F/NH-terminated amorphous Si₃N₄ (4.3 F nm⁻², 4.3 NH nm⁻²), inhibitor layer of butanethiol (bound by BuSH → C4H9S* + H*, opening a bond of the surface), A = 1.16 nm² per cell / optB88-vdW//r2SCAN+rVV10 (remark: r2SCAN+rVV10 missed its lab check on layers' densities and losses; one patch of a glass that a learned potential made; sensitive to the site; the slab has a lower form; this layer may not form) / stepwise reaction energy per added molecule for a coverage increase from 0 to 0.9 molecules/nm²: -1.62 eV / stepwise reaction energy per added molecule for a coverage increase from 0.9 to 1.7 molecules/nm²: -1.18 eV / stepwise reaction energy per added molecule for a coverage increase from 1.7 to 2.6 molecules/nm²: -0.42 eV
hydrogenated amorphous silicon carbon nitride (SiCN:H) with 39 at.% H (model composition Si₃₆N₂₂C₂₈H₅₄), reaction Si-H + HBr → Si-Br + H2 of one molecule with one Si-H bond, for cleavage of one typical Si–H bond of length 1.5 Å, Si center bound to 1 H, 1 N and 2 C, departing H bound to 1 Si / PBE0-D3(BJ) on r2SCAN+rVV10 geometries (remark: barely checked against measurements; the glass is a bond-switching model; probably about 0.2 eV too low, to judge by coupled cluster on molecules) / ETS (vs. free gas + empty glass): 0.78 eV / activation barrier ΔE‡ referenced to the molecule's most stable precursor state at the bond: 1.32 eV
amorphous mixed oxide of indium, gallium and zinc in the atomic proportions 3:1:2, In atom (bonded to 5 O; to 6 O without the defect; 2.48 Å from the defect) at an O vacancy holding one H (charge +1; as H on metal; the missing O was bonded to 2 In and 2 Zn; nearest metals Zn at 1.8 Å, In at 2.1 Å, In at 2.5 Å, Zn at 2.6 Å and In at 3.1 Å) / LAK on r2SCAN geometries (remark: such values missed their lab check, which had only other elements; a learned potential made the glass; the sign means little, as η is near 1) / ¹¹⁵In quadrupolar coupling constant C_Q: -216 MHz
β-Ga2O3 (C2/m), N on O's site, charge +1, on the O site with 3 Ga at 1.84 to 1.94 Å, atom: O with 1 N at 1.56 Å and 3 Ga at 2.02 to 2.23 Å, 1.6 Å from the defect / PBEsol ΔSCF on r2SCAN geometries (remark: such values missed their lab check) / ΔEB(O 1s) relative to the same site in the perfect lattice: 2.54 eV / O 1s core-level binding energy shift relative to the average over O sites in the perfect crystal: 2.65 eV
the reaction SiH2N(C(CH3)(NCH(CH3)2))(CH(CH3)2)* → iPr-amd* + SiH2* on Co/Si-terminated CoSi2(110), iPr-amd: N,N'-diisopropylacetamidinate / rev-vdW-DF2 (remark: the barrier may be too low, as DFT didn't follow the whole path) / r(N···Si) of the scissile bond in the transition structure: 2.25 Å / absolute value of the transition-state imaginary frequency, frozen slab: 121 cm^-1 / Bader charge on the adsorbate in the transition state (net): -0.43 e / change in forward activation energy on including zero-point energy: -0.04 eV
wurtzite GaN (P6₃mc), Ga-vacancy-assisted migration of Ga-site In, path: the lowest for long-range travel within one plane, charge -3 / DFT (r2SCAN) (remark: not checked against measurements) / activation barrier for hopping: 2.10 eV
gas-phase ligand exchange Ti(N(CH3)2)4 + AlH3 → TiH(N(CH3)2)3 + AlH2(N(CH3)2) / ωB97X-D3(BJ) / internuclear separation of the reacting Ti–N bond in the first reactant: 1.90 Å / Mayer bond order of the first reactant's reacting titanium–nitrogen bond: 0.96 / Hirshfeld atomic charge on titanium in reactant 1: 0.51 e / bond distance d(Al–H) (reactant 2, reacting bond): 1.59 Å / Mayer bond order (MBO) of the reactive Al–H bond in the second reactant: 0.95 / Hirshfeld partial charge on the Al atom of the second reactant: 0.49 e
α-cristobalite SiO2(101) with 4.9 single silanols per nm², band of the rock of CH3 bonded to Si (2 modes per cell) at the reacting site after the step O-H* + SiMe2(NMe2)2 → O-SiMe(NMe2)2* + CH4, 1.6 nm² cell / r2SCAN+rVV10 (remark: the product may have lower forms) / contribution of the assigned motion to the band: 56 %
low-density a-InGaZnO₄ (ρ = 4.75 g/cm³), O atom (bonded to 2 Ga and 1 Zn; 3.60 Å from the defect) at interstitial H (charge -1; as a hydroxyl; nearest metals Ga at 2.4 Å, Zn at 2.6 Å, In at 2.8 Å, Zn at 3.3 Å and Zn at 3.4 Å) / LAK on r2SCAN geometries (remark: such values missed their lab check; a learned potential made the glass; metals trap two of the electrons, and in HSE06 such forms are almost never as stable as charge +1; includes a lasting rearrangement of the glass; the sign means little, as η is near 1) / nuclear quadrupole coupling constant C_Q of ¹⁷O: 4.11 MHz
reaction cyclo[C(CHCH)CCCHCH]* → cyclo[C(CH)CCCHCH]* + CH* on Si-terminated NiSi2(111) / rev-vdW-DF2 (remark: the surface itself rearranges) / carbon–carbon distance in the transition structure (bond being broken): 2.28 Å / absolute value of the transition-state imaginary frequency, frozen slab: 67 cm^-1 / Bader charge on the adsorbate in the transition state (net): -3.93 e / change in forward activation energy on including zero-point energy: -0.07 eV
free-standing cubic (P-43m) HfO₂(111) slab with 5 cation layers, symmetry-restricted, without adsorbates / one-shot HSE06 on r2SCAN+rVV10 orbitals and geometries (remark: not checked against measurements; keeps its phase only while its symmetry is held; the k-mesh can miss a band edge) / higher of the two faces' vacuum levels minus the valence band edge energy: 7.84 eV / ionization energy (IE) on the side with the lower vacuum energy: 7.79 eV / electron affinity (EA) at the higher-vacuum-level face: 2.16 eV / E_vac − E_CBM on the side where the vacuum level is lower: 2.11 eV / theoretical E_gap (counting any surface states): 5.68 eV
wurtzite-phase Al₀.₆₇Sc₀.₃₃N(0001) layer between two molybdenum (110) contacts held at the same potential, 8 cation planes thick, ordered alloy with zigzag chains of the rarer cation, bcc Mo strained to fit the film, abrupt single-domain model, with 1 N added for each outermost cation at its top interface, polarized away from the top interface, at the interface that the polarization points away from / r2SCAN+rVV10 (remark: not checked against measurements; an electrode reconstructed) / N_contacts/A for Sc(film)–Mo(electrode): 10.9 per nm² / d_min(Sc_film–Mo_electrode): 3.15 Å / mean interfacial bond length between film Sc and electrode Mo: 3.38 Å
amorphous In-Zn-O with In:Zn = 1:5, Zn atom (neighbours O at 1.92, 2.05 and 2.05 Å; H at 1.66 Å; nearest metal Zn at 2.72 Å; 1.66 Å from the defect) at an O vacancy holding one H (charge -1; as H on metal; the missing O was bonded to 1 In and 3 Zn; nearest metals Zn at 1.8 Å, Zn at 2.2 Å, In at 2.3 Å, Zn at 2.5 Å and Zn at 3.1 Å) / LAK on r2SCAN geometries (remark: such values missed their lab check; a learned potential made the glass; it may ionize in a larger cell; metals trap two of the electrons, and in HSE06 such forms are almost never as stable as charge +1) / ⁶⁷Zn quadrupole coupling constant (C_Q): -12.4 MHz / quadrupolar asymmetry parameter ηQ: 0.76
bare W(110) against amorphous Si₃N₄ having 4.3 NH₂ and 4.3 NH sites per nm², initial uptake of bis(tert-butylimido)bis(dimethylamido)molybdenum after the inhibitor acetylacetone (enol) (100 Pa; a full layer wherever it stays), gas-phase precursor at a pressure of 10 Pa / transition-state theory on r2SCAN+rVV10 (no better than guessing on published processes) (remark: this method missed its lab check on sticking probabilities; first steps on ideal surfaces, not a film's selectivity; one patch of a glass that a learned potential made; the limits are for a further step that takes 1 s or no time; the slab has a lower form; this approach missed its lab check on selectivity; uptake on W(110) is rough) / lower limit of the common logarithm of the W(110)-to-Si₃N₄ uptake-rate ratio at 350 °C: -31.4 / upper limit of log10 of the uptake rate on W(110) over that on Si₃N₄ at 350 °C: -28.9
H/Si(100)-(2×1) (1 ML, one H per dimer atom), O atom (in C2HF3O2; bonded to H and C) of reacted CF3COOH (inserted into a surface Si-Si bond), adsorbate coverage of 0.85 per nm² / r2SCAN on r2SCAN+rVV10 geometries (remark: other products may be lower) / ground-state QTAIM charge of O: -1.17 e / Q_Bader of O (final state, incl. core-hole charge): -0.77 e / adsorbate Bader electron gain in the core-hole state (overstates charge transfer): 0.23
4H-SiC (P6₃mc), C self-interstitial adjacent to B on the Si site (Cᵢ–B_Si), 4H polytype, charge 0, Cs symmetry, atom: the defect's C, with 1 B and 2 C as neighbours / DFT (r2SCAN) / largest eigenvalue of the on-site force-constant matrix (all other atoms held fixed): 52.3 eV/Å² / middle eigenvalue of the on-site force-constant matrix with all other atoms held fixed: 29.5 eV/Å² / minimum principal value of the onsite force-constant tensor Φii (all other atoms clamped): 6.03 eV/Å²
reaction CH₃CH₂C(O)CHCHC* + O* → CH₃CHC(O)CHCHC* + OH* on the Rh(211) surface / RPBE//rev-vdW-DF2 (remark: not checked against measurements) / energy of reaction with all species adsorbed separately: -0.16 eV
a free-standing (001) film of 6 cation layers cut from polar orthorhombic (Pca21) ZrO2, polar axis c, with 2 × (O replaced by NH) on each face per 27 Å² cell, faces named by its polarization as cut / r2SCAN on r2SCAN+rVV10 geometries (remark: not checked against measurements; the film left that phase as it relaxed, and what it became depends on the search) / area-normalized excess energy ΔE/2A (average of both faces, relative to the crystal and free NH₃ and H₂O at 0 K): 2.890 J/m² / ΔE vs. bulk m-phase (P21/c) and free NH₃ and H₂O at 0 K: 852.5 meV per cation
short-circuited Ru(0001)/Hf₀.₅Zr₀.₅O₂(111)/Ru(0001) capacitor with a polar Pca2_1 film, 6 cation planes thick, ordered alloy, hcp Ru strained to fit the film, abrupt single-domain model, polarization counted from cubic fluorite, with La in place of all the outermost cations and 1/2 O removed for each outermost cation at its top interface, polarized toward the top interface / RPBE on r2SCAN+rVV10 geometries (remark: not checked against measurements) / E⊥ in the film (normal to the film plane, negative if opposing P): 3.0 MV/cm
Cl adlayer on the Si-terminated TaSi₂(10-12) surface, in-plane cell area 1.53 nm² / optB88-vdW//rev-vdW-DF2 (remark: not checked against measurements) / ΔEf per adsorbate at 0.7 nm^-2 vs. Cl₂(g), mean: -2.20 eV / ΔEf per adsorbate at 2.6 nm^-2 vs. Cl₂(g), mean: -2.20 eV / ΔEf per adsorbate at 3.9 nm^-2 vs. Cl₂(g), mean: -2.19 eV / ΔEf per adsorbate at 5.2 nm^-2 vs. Cl₂(g), mean: -2.19 eV / ΔEf per adsorbate at 6.5 nm^-2 vs. Cl₂(g), mean: -2.14 eV
amorphous Ga-Zn-O with Ga:Zn = 1:1, Zn atom (bonded to 4 O at 1.90 to 2.08 Å), pristine, quenched model 2 / r2SCAN with semicore states (remark: such values missed their lab check; a learned potential made the glass; the sign means little, as η is near 1) / ⁶⁷Zn quadrupole coupling constant (C_Q): -24.7 MHz
Si(OEt)4 adsorbed on bare rutile TiO2(110), molecular adsorbate, areal density 0.87 nm⁻² / r2SCAN+rVV10 (remark: at best metastable, as a reacted form is lower in r2SCAN+rVV10) / shortest bond from adsorbate O to surface Ti: 2.27 Å / largest C-O bond length change, adsorbed minus free molecule: 0.055 Å / largest Si-O bond length change, adsorbed minus free molecule: 0.046 Å
dissociative electron capture by gaseous AlH₃(PH₃) to form the AlH₃⁻ anion and neutral PH₃ / ωB97M-V//ωB97X-D3(BJ) (remark: not checked against measurements) / 0 K thermochemical threshold energy: 0.27 eV
amorphous In-Ga-Zn oxide (In:Ga:Zn = 5:1:3), In atom (bonded to 6 O; 3.35 Å from the defect) at interstitial H (charge +1; as a hydroxyl; nearest metals Zn at 2.4 Å, In at 2.6 Å, Ga at 2.6 Å, In at 2.8 Å and In at 3.1 Å) / DFT (r2SCAN) (remark: such values missed their lab check, which had only other elements; a learned potential made the glass) / ¹¹⁵In quadrupolar coupling constant C_Q: -179 MHz / quadrupolar asymmetry parameter ηQ: 0.86